Computed values

monoclinic Sr$_{2}$ScSbO$_{6}$, T = 300 K by r2SCAN => frequency at which the normalised accumulated lattice thermal conductivity reaches 50% 68 cm^-1, frequency at which the normalised accumulated lattice thermal conductivity reaches 90% 322 cm^-1
monoclinic TeO$_{2}$ (space group C2) by r2SCAN => largest thickness-shear coupling k² 69.6 %, max. e31,f (clamped film) 1.99 C/m², largest energy harvesting figure of merit e$_{31}$,f²/ε 20.9 GPa